[r²SCAN + spin-orbit coupling] C₇H₂Cl₃N in P2₁/c: spin splitting of the valence band = 0.00 meV, linear spin-splitting coefficient for holes = 0.00 eV Å, spin splitting ΔCB = 0.00 meV, conduction-band spin-splitting coefficient α = 0.00 eV Å